{"compound": "gaseous SnMe3(dmp)", "system": "name: (3-dimethylaminopropyl)trimethyltin", "method": "ωB97X-D3(BJ)", "largest C–Sn–N bond angle [degrees]": 172}